orthorhombic LaMn4Si2 (space group Cmmm, no. 65); r2SCAN, harmonic; lowest optical phonon at Γ (negative if imaginary) by r2SCAN: 118 cm⁻¹; highest phonon at Γ without the LO shift by r2SCAN: 319 cm⁻¹; lowest phonon among the waves that double the cell (negative if imaginary) by r2SCAN: 81 cm⁻¹; most imaginary phonon (negative, or 0 if there is none) by r2SCAN: 0 cm⁻¹; top of the phonon spectrum by r2SCAN: 333 cm⁻¹; mean phonon frequency by r2SCAN: 187 cm⁻¹